First-principles data

RPBE ΔSCF on r²SCAN+rVV10 geometries run on bare W(110), surface W atom (bonded to H and 10 W; level with the adsorbate-free surface's top heavy atom; one of 2 alike) beside reacted HI (split into I (on W) and H (on W)), coverage 0.88 per nm² (remark: its lab check passed, but had no case like this; other products may be lower) finished: W 4f7/2 core-level binding energy relative to EF (calibrated against one experimental peak) = 31.20 eV, W 4f7/2 BE shift from the substrate signal = -0.19 eV